{"compound": "amorphous InGaZnO4 of low density (5.53 g/cm³)", "system": "In atom (neighbours O at 2.09, 2.12, 2.22 and 2.32 Å; H at 2.13 Å; nearest metal Zn at 3.00 Å; 2.13 Å from the defect) with the most spin in its sphere at an O vacancy holding one H (charge 0; as H on metal; the missing O was bonded to 1 In and 2 Ga; nearest metals Ga at 1.7 Å, In at 2.3 Å, Ga at 2.5 Å, Ga at 3.5 Å and Zn at 3.6 Å)", "method": "HSE06 on r2SCAN geometries", "remark": "not checked against measurements; a learned potential made the glass; it may ionize in a larger cell; this method's Ga and In couplings were 30 to 70% too small in two measured radicals; the isotropic part lacks core polarization; this form is never the stable one in HSE06", "Fermi contact term for ¹¹⁵In [MHz]": 3737, "¹¹⁵In hyperfine interaction along the principal axis of weakest coupling [MHz]": 3665, "principal ¹¹⁵In hyperfine coupling constant of intermediate magnitude [MHz]": 3668, "largest-magnitude principal value of the ¹¹⁵In hyperfine tensor [MHz]": 3879}